Within PET-OMat-S (machine-learned potential), Pt6Ni5Al in C2/m is found to have a bulk elastic modulus of 210 GPa.

Within hybrid DFT (HSE06), Co substituting for Li in CsLiHgSe2 in I-4m2 (1 in 5) (remark: doubtful: the moment doesn't fit the electron count, so bands are partly filled on this k-mesh) is found to have a calculated widest band gap in the vicinity of the Fermi level of 1.462 eV, a calculated energy gap between occupied and unoccupied states of 0.000 eV, a total magnetic moment per cell of 2.5 μ_B and a max. atomic spin moment m_s of 2.592 μ_B.